As2In3N in P3m1, No. 156, -3% uniaxial strain along [0001] by v2-sregTM -> calculated band gap 0.00 eV
Li3O4Ta in I-42m, No. 121, on the lattice of Li3VO4 by r2SCAN+D3(BJ) -> mean electronic relative permittivity 3.063, long-wavelength refractive index (mean over directions) 1.750, birefringence (extraordinary less ordinary index) -0.014
HKTe in P2_1/m, No. 11 by HSE06 -> energy of formation -0.59 eV per atom
Ni2W in Immm, No. 71, +2% biaxial strain in the (001) plane, other dimensions held by HSE06 -> calculated band gap 0.00 eV
As2KTa in I-42d, No. 122 by WC -> hole mass (harmonic mean over directions) 0.564 m_e
AuNbTa2 in P4/mmm, No. 123 by PET-MAD-S 1.6 (machine-learned potential) -> bulk modulus 165 GPa
IrMnNiV in Pmmm, No. 47 by PBEsol+SOC (remark: doubtful) -> net moment 0.45 μB per atom
BCa2Co2Si in Immm, No. 71, -2% biaxial strain in the (100) plane by LDA (remark: doubtful) -> energy relative to the unstrained cell 6.548 meV/atom
Fe4Nb in I4/mmm, No. 139 by rVV10 -> density of states within about 0.2 eV of the Fermi level 0.737 states/eV per atom, spin polarisation near the Fermi level 22.53 %, largest spin moment on one atom 2.470 μB
CdSSe2TeZn3 in Cm, No. 8 by HSE06 -> energy of mixing from Zn4SSe2Te and Cd4SSe2Te in the Cm structure 8.973 meV/atom
AgAlMg4 in I422, No. 97 by PBEsol -> resistivity times mean free path, ρλ (along c) 11.87 10⁻¹⁶ Ω m²
ZnTlAlSe3Te in P1 by rVV10 (remark: doubtful: it includes the strain energy of another functional's geometry) -> energy of formation -0.47 eV per atom